crystal & space group & case & functional & remark & electron band mass [m_e] \\
\hline
Zr3TiO8 & #215 & - & MN15-L & doubtful & 2.70 \\
Sb2SO6 & #68 & - & SCAN & - & 0.64 \\
Ti3Ni3PtP4 & Cm & - & DFT (r2SCAN) & - & 1.69 \\
Cd3MgS2Te2 & #160 & - & DFT (r2SCAN) & - & 0.14 \\
triclinic BiNbO4 & - & (010) in-plane biaxial strain of +1%, no out-of-plane cell relaxation & DFT (r2SCAN) & - & 1.16 \\
PbZrO3 & #38 & -1.5% [001] uniaxial strain & hybrid DFT (HSE06) & - & 0.34 \\
CuAl2PS2 & #119 & - & TASK & - & 0.49 \\
WAlO4 & #12 & (100) in-plane biaxial strain of +1% & GLLB-SC & doubtful & 4.74 \\
tetragonal SrMoO4 & - & at 16 GPa & hybrid DFT (HSE06) & - & 2.83 \\
Rb4Te3Se & Pm & +3% biaxial strain in the (001) plane, other dimensions held & rMS-RPBEl & - & 0.98 \\
C4H12Cl2PtS2 & #14 & at 0.5 GPa & r2SCAN+D3(BJ) & - & 1.33 \\
CH3N3O2Se & P-1 & +1.6% biaxial strain in the (010) plane & r2SCAN+D3(BJ) & doubtful & 3.39 \\